Simulation summary

Crystal, Space group, Case, Functional, Result, observed
silver subfluoride (Ag₂F), P-3m1, "+2% uniaxial strain along [1-100], other dimensions held", PBEsol, electron-phonon resistivity at 300 K 16.5 μΩ-cm, "unstrained Ag2F (P-3m1): resistivity 90.9 μΩ cm (in the basal plane, 295 K, conductivity, along metallic layers)"
Ca1 Cd2 Sb2, P-3m1, -, PBEsol, G_VRH 19.18 GPa; VRH Young's modulus 50.39 GPa; C11 83.11 GPa; C12 34.71 GPa; C13 25.93 GPa; C33 69.86 GPa, -